Simulation summary

H_i-Mg_Al in AlN (total magnetization (μB): 1 for q = -1, 0 for q = -2) was studied in DD-r2SCAN (remark: one charge is never the lowest (negative U); the pair isn't bound at some charges; such values missed their lab check), where its Franck–Condon relaxation energy in charge state -1 after a vertical transition from charge state -2 equals 1.31 eV, its Huang–Rhys factor in charge state -1, starting from the geometry of charge state -2 equals 19, its effective phonon energy ħΩ in charge state -1, along the -1/-2 configuration coordinate equals 64 meV, its Franck–Condon relaxation energy in charge state -2 after a vertical transition from charge state -1 equals 1.64 eV, its Huang–Rhys factor in charge state -2, starting from the geometry of charge state -1 equals 21 and its effective phonon energy ħΩ in charge state -2, along the -1/-2 configuration coordinate equals 76 meV.
H_i-V_N in beta-Si3N4 (N site, CN = 3 (Si), d_avg = 1.73 Å, M = 1 μB (q = +1), 0 μB (q = 0), metastable at q = +1) was studied in HISS (remark: one charge is never the lowest (negative U); such values missed their lab check), where its Franck–Condon relaxation energy in charge state +1 after a vertical transition from charge state 0 equals 1.59 eV, its Huang–Rhys factor in charge state +1, starting from the geometry of charge state 0 equals 40, its effective phonon energy ħΩ in charge state +1, along the +1/0 configuration coordinate equals 36 meV, its Franck–Condon relaxation energy in charge state 0 after a vertical transition from charge state +1 equals 1.86 eV, its Huang–Rhys factor in charge state 0, starting from the geometry of charge state +1 equals 36 and its effective phonon energy ħΩ in charge state 0, along the +1/0 configuration coordinate equals 47 meV.
Within DD-r2SCAN, the point defect Mg_Ge in quartz-type GeO2 (total magnetization (μB): 0 for q = 0, 1 for q = -1, metastable minimum for q = 0) (remark: it has rearranged away from the named sites; a lower electronic state was found; such values missed their lab check) is found to have a Franck–Condon relaxation energy in charge state 0 after a vertical transition from charge state -1 of 3.03 eV.
Within r2SCAN, the point defect Si_i in Si (total magnetization (μB): 0 for q = 0, 1 for q = -1) (remark: one charge would lose its carrier to a band; such values missed their lab check) is found to have a Franck–Condon relaxation energy in charge state 0 after a vertical transition from charge state -1 of 0.05 eV, a Huang–Rhys factor in charge state 0, starting from the geometry of charge state -1 of 2.7, an effective phonon energy ħΩ in charge state 0, along the 0/-1 configuration coordinate of 20 meV, a Franck–Condon relaxation energy in charge state -1 after a vertical transition from charge state 0 of 0.05 eV, a Huang–Rhys factor in charge state -1, starting from the geometry of charge state 0 of 2.5 and an effective phonon energy ħΩ in charge state -1, along the 0/-1 configuration coordinate of 20 meV.